According to r2SCAN+rVV10 on rescaled r2SCAN geometries, H bound to the N vacancy in tantalum nitride (Ta4N3) (No. 139) (the lowest of the inequivalent N sites, H next to 6 Ta) (remark: not checked against measurements; a site further from the vacancy may bind it more) has an Eb of interstitial H to the vacancy (no ZPE, Eb > 0 for attraction) of 0.07 eV and a zero-point-corrected vacancy binding energy E_bind of interstitial H (ZPE from r2SCAN, positive when binding is favorable) of 0.02 eV.
At the r2SCAN+rVV10 on rescaled r2SCAN geometries level, H bound to the Nb vacancy in niobium silicide (NbSi2) (No. 180) (H next to 2 Si and 1 Nb) (remark: not checked against measurements) shows an Eb of interstitial H to the vacancy (no ZPE, Eb > 0 for attraction) of 0.50 eV and a zero-point-corrected vacancy binding energy E_bind of interstitial H (ZPE from r2SCAN, positive when binding is favorable) of 0.52 eV.
According to RPBE on rescaled r2SCAN geometries, H bound to the N vacancy in tantalum nitride (Ta5N6) (No. 193) (H next to 4 Ta) (remark: not checked against measurements; the real crystal is probably full of vacancies, unlike this ideal one) has an Eb of interstitial H to the vacancy (no ZPE, Eb > 0 for attraction) of 1.16 eV and a zero-point-corrected vacancy binding energy E_bind of interstitial H (ZPE from r2SCAN, positive when binding is favorable) of 1.31 eV.